Calculated properties

Within r2SCAN+rVV10, BiCa₄SbS (Cmcm, orthorhombic) is found to have a Sb 5p PDOS per atom integrated over occupied states of 4.9, a VBM-referenced center of mass of the occupied Sb 5p partial DOS of -1.48 eV, a S 3p PDOS per atom integrated over occupied states of 5.4 and a VBM-referenced center of mass of the occupied S 3p partial DOS of -4.31 eV. Ti₃CrTe₆ (R-3, rhombohedral) was studied in r²SCAN, where its Cr 3d PDOS per atom integrated over occupied states equals 4.9, its band center ε_3d − EF of occupied Cr states equals -2.33 eV, its Ti 3d PDOS per atom integrated over occupied states equals 2.8, its band center ε_3d − EF of occupied Ti states equals -2.25 eV, its Te 5s PDOS per atom integrated over occupied states equals 1.8 and its band center ε_5s − EF of occupied Te states equals -11.60 eV. Within r2SCAN+rVV10, RuAg₂TlCl₈ (P2/m, monoclinic) is found to have an E(VB) − E(VB−1) in the spin channel of the valence-band maximum of 0.25 eV. ZrPd2Zn2 (C2/m) was studied in r²SCAN (remark: metallic, and in good metals electrons carry most of the heat), where its Pugh's ratio B/G equals 4.74, its P-wave velocity VP equals 4.46 km s⁻¹, its transverse wave speed cT equals 1.81 km s⁻¹, its average sound speed v_avg equals 2.05 km s⁻¹, its characteristic Debye temperature Θ equals 244 K and its minimum lattice thermal conductivity equals 0.72 W m⁻¹ K⁻¹. C₆H₁₂PN₃ (R3m, rhombohedral) was studied in r2SCAN+rVV10, where its average QTAIM charge of C equals 0.24 e, its average QTAIM charge of H equals 0.04 e, its average QTAIM charge of P equals 1.33 e and its average QTAIM charge of N equals -1.07 e. Sn₂IrCoLa₆ (C2/m, monoclinic) was studied in r²SCAN, where its bare intraband plasma frequency ħω_p equals 3.00 eV, its minimum Drude plasma frequency over polarization directions equals 2.37 eV, its position of the lowest plasmon resonance equals 11.15 eV, its solar absorptance at zero transmittance equals 48 %, its visible light transmittance of a 10 nm film equals 23 % and its hyperbolic bandwidth equals 0.00 eV. Within r²SCAN, Ga₃MnSc₄ (R-3m, rhombohedral) is found to have a ħω_p of 3.71 eV, an rms Fermi velocity ⟨v_F²⟩^(1/2) of 3.83 ×10⁵ m/s, a ρ0 × λ of 16.2 ×10⁻¹⁶ Ω m², a lowest plasma frequency ωp of 3.64 eV, an ωp,max of 3.74 eV and a resistivity scaling figure of merit ρλ for the best axis of 15.7 ×10⁻¹⁶ Ω m². Within r2SCAN+rVV10, Ba4BiS2 (Cmcm) is found to have a N(EF) of 0.087 per eV per atom.